DFT results

According to hybrid DFT (HSE06), a-Si0.41Al0.34Sc0.25O1.7 (remark: a learned potential made the glass) has a calculated band gap including tail states of 5.671 eV.
At the hybrid DFT (HSE06) level, a-Si0.85La0.15O1.93 (remark: a learned potential made the glass) shows a calculated band gap including tail states of 5.878 eV.